First-principles data

formula  symmetry  method  result
rhombohedral LiOCN  R3m, #160  DFT-r2SCAN  mass per unit volume 1.88 g/cm^3; energy relative to competing phases 102 meV per atom; atomization energy per atom 5.27 eV/atom
tetragonal RhLaSi  P4/nmm, #129  DFT-r2SCAN  mass per unit volume 6.77 g/cm^3; energy relative to competing phases 52 meV per atom; atomization energy per atom 5.68 eV/atom; DOS(EF) 0.17 per eV per atom
rhombohedral Ir3Ba4Ge5  R3, #146  DFT-PBE  mass per unit volume 7.70 g/cm^3; atomization energy per atom 4.60 eV/atom; DOS(EF) 0.48 per eV per atom
monoclinic AlScLa2O6  P21/c, #14  DFT-r2SCAN  mass per unit volume 6.12 g/cm^3; atomization energy per atom 6.96 eV/atom